Computed values

crystal	space group	system	functional	remark	result
clean AlN(10-10)	-	F atom (bonded to Al of the surface; the higher in binding energy of 2 such) of reacted MoF6 (split into F4Mo (on Al and N) and 2 × F (on Al)), coverage 1.08 per nm²	r²SCAN on r²SCAN+rVV10 geometries	other products may be lower	net Bader charge of the fluorine atom in the ground state -0.86 e; net Bader charge of the core-ionized fluorine atom, core-hole charge included -0.01 e; number of electrons gained by the adsorbate on core-hole formation from Bader analysis, which overestimates the charge transfer 0.13
amorphous oxide of In and Zn in the atomic ratio 1:5	-	O atom (bonded to 1 In and 3 Zn; 2.83 Å from the defect) at interstitial H (charge -1; as H on metal; nearest metals Zn at 1.7 Å, Zn at 1.7 Å, Zn at 2.9 Å, Zn at 3.1 Å and Zn at 3.2 Å)	HSE06 on r²SCAN geometries	such values missed their lab check; a learned potential made the glass; usually not the lowest form at this charge	oxygen-17 quadrupolar coupling C_Q 1.90 MHz
the gas-phase protolysis HfFI3 + HI → HfI4 + HF	-	-	r²SCAN-D4//ωB97X-D3(BJ)	the same calculation in ωB97M-V missed its lab check on transition metals' reaction enthalpies	298 K reaction enthalpy 44.4 kJ mol⁻¹
a single Hf adatom on Au(111)	-	-	r²SCAN+rVV10	-	energy of the hcp hollow relative to the fcc hollow -0.036 eV
gaseous triplet PtO(PF3)3	-	-	ωB97X-D3(BJ)	a species has a lower, rearranged form; a species is a high-lying triplet, not what would really form	electric dipole moment 2.17 D
(100) germanium with a 2×1 dimer reconstruction and every dimer atom singly F-terminated	-	etch step (*Ge)GeF3 + H2O(g) → *GeH + GeF3(OH)(g) (H2O breaking the last Ge-Ge back bond; once the site has reacted with 2 F2), 1.28 nm² cell	rev-vdW-DF2//r²SCAN+rVV10	not checked against measurements; may include the relief of strain in an etched pit; other bonds change too	energy of reaction for infinitely separated reactants and products 0.54 eV; energy change on forming the adsorbed products from the separated reactants -0.05 eV; desorption energy E_des of the volatile product 0.59 eV
FeAl	Pm-3m	(111) facet, 16.4 Å slab, with a stepped cut in a cell of 4.02 × 6.96 Å, for the outermost Fe atom	DFT (r2SCAN)	a lower, probably false magnetic state was set aside	net Bader charge -1.12 e; minimum Fe-Al distance 2.19 angstrom
decomposition of RuCl4* to RuCl3* + Cl* over aluminum-terminated RuAl(100) with preadsorbed hydrogen (16.7 atoms/nm²)	-	1.07 nm² surface supercell	r²SCAN+rVV10//rev-vdW-DF2	the same calculation in rev-vdW-DF2 missed its lab check on clean surfaces' barriers; the layer rearranges into a higher form than its reference, and a lower one may exist; it may split as it lands; may be bound too weakly, as this method favours another spin	barrier height from the adsorbed reactant to the transition state 0.96 eV
NbOI2-type NbOCl2 monolayer	-	at +4% strain along the halogen-bridged axis with the other axis held, relaxed from a polar start	HSE06 on r²SCAN+rVV10 geometries	not checked against measurements	theoretical bandgap energy 1.69 eV
In-Ga-Zn oxide (amorphous, 3:1:2 metal atomic ratio)	-	Ga atom (neighbours O at 1.86, 1.88, 1.94 and 2.30 Å; nearest metal Ga at 2.97 Å; 1.69 Å from the defect) with the most spin in its sphere at an O vacancy with one H 2.7 Å away (charge 0; as H on metal; the missing O was bonded to 1 In, 1 Ga and 2 Zn; the metals nearest to the vacant site are Ga at 1.7 Å, In at 2.0 Å, Zn at 2.8 Å, Zn at 3.0 Å and Zn at 3.0 Å)	LAK on r²SCAN geometries	not checked against measurements; a learned potential made the glass; it may ionize in a larger cell; the isotropic part lacks core polarization; this form is never the stable one in HSE06	isotropic ⁶⁹Ga hyperfine interaction A_iso 1883 MHz; smallest-magnitude principal value of the ⁶⁹Ga hyperfine tensor 1813 MHz; principal ⁶⁹Ga hyperfine coupling constant of intermediate magnitude 1815 MHz; ⁶⁹Ga hyperfine coupling Azz (largest-magnitude principal value) 2022 MHz
monoclinic HfO2	P21/c	Si on Hf's site next to W on Hf's site, charge -1, spin 1/2, about C1 symmetry, nucleus: W with 7 O at 2.04 to 2.18 Å, part of the defect and with the most spin	hybrid DFT (HSE06)	transition-metal guests' couplings missed their lab check; may be spin-contaminated; much of the isotropic part may be the PAW potential's error; the PAW potential made test molecules' isotropic parts too large; the orbital term is left out, and may be large; the isotropic part lacks core polarization; in a test radical the isotropic part was over 25% off the all-electron value	¹⁸³W hyperfine tensor principal value of smallest magnitude -324 MHz; principal ¹⁸³W hyperfine coupling constant (second largest in magnitude) -359 MHz; ¹⁸³W principal hyperfine coupling constant of largest magnitude -397 MHz
solid Sc(C13H28N3)(C5H5)2 (C13H28N3 has SMILES CC(C)N=C([N-]C(C)C)N(C(C)C)C(C)C)	-	molecular crystal, space group P21/c, 4 formula units per primitive cell, hypothetical packing copied from the Y analogue	r²SCAN+rVV10//rev-vdW-DF2	the same calculation in rev-vdW-DF2 missed its lab check on differences between like compounds	ΔE_sub (static, no vibrations) 147.1 kJ mol⁻¹; Δ_subH at 298 K (approximated by static Δ_subE − 2RT) 142.1 kJ mol⁻¹
hydrolysis of Si(OH)3–GeH3 (a cluster mimicking SiGe) at the Si–Ge bond promoted by NH3(aq)	-	3 further explicit waters, etchant at 1 mol/L, associative path	ωB97M-V/SMD//B3LYP-D4	this method missed its lab check; ωB97M-V's barriers for Ge and SiGe are far above those from measured etch rates	largest free energy barrier at 25 °C measured from the reactants or any preceding minimum 58.2 kJ mol⁻¹; per-bond log10 TST rate (rate in s⁻¹) for 1 M etchant at T = 25 °C 2.6; log10 k_Eyring (second order, per bond, k in L mol⁻¹ s⁻¹, dilute limit, 25 °C) 2.6
alpha-Al2O3	R-3c	C_O-Si_Al, charge +2, C1 symmetry, local vibrational mode: the only one, shared by the defect's C and Si	PBEsol at r²SCAN's lattice	its lab check passed, but had no case like this	harmonic frequency calculated in the 80-atom host supercell with one k-point 938 cm-1
low-cristobalite SiO2(101) with surface fluorine at an areal density of 4.9 nm⁻²	-	surface F atom (bonded to Si, and to Zr of the adsorbate; 0.5 Å below the adsorbate-free surface's top heavy atom) beside intact adsorbed Zr(NMe2)4, coverage 0.61 per nm²	r²SCAN on r²SCAN+rVV10 geometries	at best metastable, as a reacted form is lower	net Bader charge of the fluorine atom in the ground state -0.85 e; net Bader charge of the core-ionized fluorine atom, core-hole charge included -0.07 e
interstitial oxygen near the interface between SiO2 and Si(111)	-	0.7 Å into the Si from interface 1, bonded to 2 Si at charge 0, bonded to 2 Si at charge -2, Fermi level at the VBM of Si, against O2 molecules	HISS	one site in one model; not checked against measurements	formation energy of the 0 charge state -3.75 eV
amorphous oxide of In and Zn in the atomic ratio 2:1	-	Zn atom (neighbours O at 1.94, 1.97, 1.98 and 2.05 Å; nearest metal Zn at 2.49 Å; 3.64 Å from the defect) at interstitial H (charge +1; as a hydroxyl; nearest metals In at 2.6 Å, In at 2.7 Å, In at 2.7 Å, Zn at 2.8 Å and In at 2.9 Å)	LAK on r²SCAN geometries	such values missed their lab check; a learned potential made the glass; includes a lasting rearrangement of the glass	⁶⁷Zn quadrupolar coupling constant C_Q 27.3 MHz; EFG tensor asymmetry 0.45
Si-O bond scission in Si(OSiH3)(CH3)2-OSiH3 (low-k SiCOH cluster model) by aqueous HF2⁻ in the presence of NH4⁺	-	3 further explicit waters, etchant at 1 mol/L, its parts already together, associative path	ωB97M-V/SMD//B3LYP-D4	this method missed its lab check	electronic energy change on forming the reactant complex from the isolated reactants -33.5 kJ mol⁻¹; electronic energy change from the isolated reactants to the first TS (silicon–fluorine bond formation and hydrogen transfer) 12.9 kJ mol⁻¹; ΔE_elec of the intermediate (adduct) vs. separated reactants -3.4 kJ mol⁻¹; electronic energy of TS2 (Si–O bond cleavage and 2 H transfers) relative to separated reactants 19.0 kJ mol⁻¹; electronic energy of the product complex relative to the isolated reactants -36.1 kJ mol⁻¹
Mn cluster with 2 atoms on Ta(110)	-	lowest form found, unreacted with the surface	RPBE	the same calculation in r2SCAN+rVV10 missed its lab check	Eb/n relative to isolated adatoms (positive = attractive) 0.03 eV; single-atom removal energy, referenced to an isolated adatom on the surface 0.06 eV; cohesive energy per atom of the adsorbed cluster, including its bonding to the surface, vs. free atoms (positive = bound) 3.04 eV
reaction Co(Me-amd)2* → Co(Me-amd)* + Me-amd* on Co/Si-terminated CoSi2(110)	-	Me-amd: N,N'-dimethylacetamidinate	r²SCAN+rVV10//rev-vdW-DF2	the same calculation in rev-vdW-DF2 missed its lab check; may be bound too weakly, as this method favours another spin; DFT didn't follow the whole path	barrier height from the adsorbed reactant to the transition state 0.63 eV; TS energy vs. gas-phase reactant -3.14 eV
amorphous InGaZnO4 bearing 6.9 OH groups per square nanometer	-	Hf atom (in C4H12HfN2; bonded to 2 N, and to 3 O of the surface) of the adsorbed product of the step O-H* + O-Hf(NMe2)3* → (O)2Hf(NMe2)2* + HNMe2 (earlier: Hf(NMe2)4 binds at O-H and loses NMe2 as HNMe2), coverage 0.86 per nm²	r²SCAN ΔSCF on r²SCAN+rVV10 geometries	its lab check passed, but had no case like this; one small patch, and a learned potential made the glass; the surface is metastable, as it has a lower form; its calibration, in a metal, may not carry over; the product may have lower forms; less sure for a transition metal in a compound	Hf 4f7/2 core-level binding energy (CLBE, from the surface's pre-adsorption vacuum level, aligned to one measured peak) 20.09 eV
amorphous In-Ga-Zn oxide (In:Ga:Zn = 1:2:1)	-	O atom (neighbours Zn at 1.86 Å (which has 4 O), Zn at 1.93 Å (4 O), In at 2.08 Å (4 O); 2.63 Å from the defect) at an O vacancy holding one H (charge -1; as H on metal; the missing O was bonded to 1 In, 1 Ga and 1 Zn; nearest metals Ga at 1.6 Å, Zn at 1.7 Å, In at 2.5 Å, Zn at 3.2 Å and Ga at 3.2 Å)	HSE06 on r²SCAN geometries	such values missed their lab check; a learned potential made the glass; metals trap two of the electrons, and in HSE06 such forms are almost never as stable as charge +1	oxygen-17 quadrupolar coupling C_Q 4.53 MHz; EFG tensor asymmetry 0.29
cubic La2O3	Ia-3	interstitial Ta	r²SCAN with HSE06 band edges	a lower state may be missing; an unsure finite-size correction; a charge may not be stable	zero-phonon line for hole capture in charge state +4 3.11 eV; reorganisation energy λ for hole capture by a centre of charge +4 1.03 eV; ⟨ħω⟩ (h⁺ capture, initial q = +4) 58 meV; lower bound on the Huang–Rhys factor S for hole capture in charge state +4 17.9; classical barrier for nonradiative hole capture in charge state +4 1.05 eV; luminescence band width at room temperature for capture of a hole by the defect with charge +4 0.64 eV
loss of one H atom from adsorbed CH3CHCH2 to the N/Ti-terminated TiN(100) surface, leaving CH2CHCH2* and H*	-	-	harmonic transition-state theory on optB88-vdW//rev-vdW-DF2	the same calculation in rev-vdW-DF2 missed its lab check on barriers	decadic logarithm of the forward rate coefficient in s⁻¹ at 200 °C 0.7; decadic logarithm of the forward rate coefficient in s⁻¹ at 300 °C 2.6; decadic logarithm of the forward rate coefficient in s⁻¹ at 400 °C 4.0; base-10 logarithm of the per-site reverse rate constant in s⁻¹ at 300 °C and unit coverages 5.2; log₁₀ of the surface reaction probability per collision from the gas phase at 300 °C -8.8
silicon (100) surface in the 2×1 reconstruction with one hydrogen atom bonded to each dimer atom	-	O atom (in C6H14O3V; bonded to V) of the adsorbed product of the step Si-H* + VO(OiPr)3 → Si-VO(OiPr)2* + iPrOH, coverage 0.85 per nm²	r²SCAN on r²SCAN+rVV10 geometries	the product may have lower forms; less sure, as electrons probably drifted into a level that the hole pulls down	net Bader charge of the core-ionized oxygen atom, core-hole charge included -0.55 e; number of electrons gained by the adsorbate on core-hole formation from Bader analysis, which overestimates the charge transfer 0.49
initially bare (10-10) surface of GaN after replacing 1.0 N per nm² with 3 F each	-	reaction N(surface) + 3 HF(g) → 3 F(surface) + NH3(g), 0.99 nm² cell	r²SCAN+rVV10	not checked against measurements	mean reaction energy between zero coverage and this coverage -4.31 eV
amorphous In-Ga oxide (In:Ga = 1:2)	-	O atom (bonded to 2 In and 1 Ga at 1.95 to 2.15 Å), defect-free, quenched sample 4	r²SCAN with semicore states	such values missed their lab check; a learned potential made the glass	oxygen-17 quadrupolar coupling C_Q 5.46 MHz
P-doped amorphous SiO2 (PSG) with eight Si atoms for every P atom (simulation cell Si32P4O74)	-	reaction Si-O + H2S → Si-SH + H-O of one molecule with one Si-O bond, at one 1.61 Å bond picked as typical, with the attacked Si bonded to 4 O, and the leaving O to 2 Si at an angle of 158° to the bond, at the transition state	r²SCAN+rVV10	the glass is a bond-switching model	imaginary-mode wavenumber with the rest of the host held rigid 130 cm-1; leaving-group distance d(Si–O_lg) at the attacked Si 1.99 angstrom; interatomic distance from the attacked Si center to the S of the reacting molecule 2.36 angstrom; separation of the migrating hydrogen from the molecule-derived sulfur 1.83 angstrom; separation between the departing oxygen and the hydrogen being transferred 1.07 angstrom
interstitial H near Si3N4-covered polar faces of Al0.25Ga0.75N	-	5.7 Å into the amorphous Si3N4 from interface 2, the N face, (000-1), of Al0.25Ga0.75N against Si3N4, bonded to 1 N at charge +1, bonded to 1 Si at charge -1	TASK	one site in one model; shallow levels aren't counted; the defect moves or rebonds away from this site; its depth differs with its charge	thermodynamically stable charge state for EF at the Al0.25Ga0.75N valence band maximum 1 e; most stable defect charge when the Fermi energy is at the bottom of the Al0.25Ga0.75N conduction band -1 e
ordered Hf0.5Zr0.5O2	Pc	N_O-Si_Hf, polar orthorhombic phase, Hf and Zr in alternate (001) planes, charge +2, spin 1/2, on the O site with 2 Hf and 2 Zr at a mean 2.19 Å, about C1 symmetry, nucleus: Si with 3 O at 1.64 to 1.66 Å and 1 N at 1.81 Å, part of the defect, 1.81 Å from the atom with the most spin	hybrid DFT (HSE06)	-	integrated spin magnetization in the atom's Voronoi volume -0.001 electrons; spin-up minus spin-down s occupation in the atom's PAW sphere -0.003 electrons; net p-electron spin within the atom's projector augmented-wave sphere -0.005 electrons; d-projected spin magnetization within the atom's PAW sphere 0.003 electrons
ZnS	F-43m	substitutional Cu on the Zn site at the S-core 30° Shockley partial, Burgers vector 1/6⟨112⟩, line along ⟨110⟩, glide plane (111), core structure: glide set, unreconstructed, one defect per 15.2 Å of line	HSE06 on r²SCAN geometries	the same calculation in r2SCAN missed its lab check in Si; only the best place tried, as it's hardly bound or is repelled; includes the potential of a charged line, which depends on the cell	binding energy to the dislocation (positive = attractive) for a mid-gap Fermi level, charge state +1 at the core and -1 in the bulk -0.01 eV
reaction WO2Cl2 + CH3C(O)OH → WO2(CH3C(O)O)Cl + HCl in the gas phase	-	-	CCSD(T)//ωB97X-D3(BJ)	the same calculation in ωB97M-V missed its lab check on transition metals' reaction enthalpies	298 K reaction enthalpy -8.3 kJ mol⁻¹